DFT results

AsGaMo6 (#200)
functional: rev-vdW-DF2
computed band gap: 0.00 eV

HfSe2Te2Zr, nanosheet
functional: r²SCAN
remark: doubtful: so small a gap may close between the k-points
computed band gap: 0.07 eV

PdFe2Co (P-6m2), on the lattice of MnFe2Co
functional: GGA-PBE
computed band gap: 0.00 eV

B5InN6 (#189)
functional: revTPSS
computed band gap: 3.24 eV